DFT results

At the DFT (LDA) level, the (110) surface of AgCu5 (space group P4/mmm) (7.5 Å film) (remark: doubtful) shows a DOS within ~0.2 eV of E_F of 0.341 states/eV per atom.